Computed values

Task: estimate the DFT-HSE06 result for TaZrCN (Pmm2).
Answer: electronic DOS in a window of about ±0.2 eV centered on the Fermi energy 0.173 states/eV per atom